HBr on an initially clean (110) surface of InP (molecular adsorption, coverage 0.68 nm⁻²) was studied in HSE06-D3//r²SCAN+rVV10 (remark: the same calculation in r2SCAN+rVV10 missed its lab check; at best metastable, as a reacted form is lower in r2SCAN+rVV10), where its E<sub>slab</sub>+ads − E<sub>slab</sub> − E<sub>ads</sub>,free equals -0.49 eV.
aqueous [InCl3(OH)(H2O)2]⁻ (distorted octahedral, singlet) was studied in B3LYP-D4/C-PCM with no outer waters, where its length of the shortest In–Cl bond equals 2.489 Å, its maximum bond length r<sub>max</sub>(In–Cl) equals 2.509 Å, its In–OH bond length equals 2.098 Å, its shortest In–O<sub>w</sub> bond distance equals 2.400 Å and its length of the longest indium–water bond equals 2.420 Å.
An O atom (bonded to 2 Ga at 1.84 to 1.88 Å and 1 Zn at 1.98 Å; 3.9 Å into the amorphous InGa3Zn2O8 from the interface) in a stack of all-amorphous Al<sub>2</sub>O<sub>3</sub>-on-InGa<sub>3</sub>Zn<sub>2</sub>O<sub>8</sub> stack was studied in r²SCAN ΔSCF on HSE06 geometries (remark: atoms' shifts narrowly missed their lab check; one small model of the interface), where its O 1s binding energy shift relative to the average inside the amorphous InGa<sub>3</sub>Zn<sub>2</sub>O<sub>8</sub> equals 0.06 eV.
The Al<sub>i</sub> defect in Al<sub>5</sub>Mo in R-3c, rhombohedral was studied in r²SCAN (remark: a host atom left its site as it relaxed; may depend on the cell's size; another form has nearly the same energy), where its defect relaxation volume (192-site supercell) equals 23.8 Å³ and its nearest defect atom–Al distance equals 2.37 Å.